First-principles data

- amorphous SiO2 with 4.1 OH/nm², reaction Ru(C6H6)(chd) → Ru(C6H6)* + chd (Ru(C6H6)(chd) = (benzene)(1,3-cyclohexadiene)ruthenium) at a full inhibitor layer of acetic acid (bound by AcOH + OH* → C2H3O2* + H2O; 3.4 per nm²), 1.45 nm² cell, gas at 10 Pa: transition-state theory on optB88-vdW//r2SCAN+rVV10 (remark: not checked against measurements; from a constrained structure, not a true saddle; one patch of a glass that a learned potential made; the constraint may raise the top; the products lie above the transition state; the slab has a lower form; with estimated vibrations) Arrhenius E_a of the reaction from the adsorbed state at 250 °C 2.78 eV, lg(k/s⁻¹) for the reaction starting from the adsorbed state, 250 °C -14.0, log10 of the reaction probability at 250 °C -23.8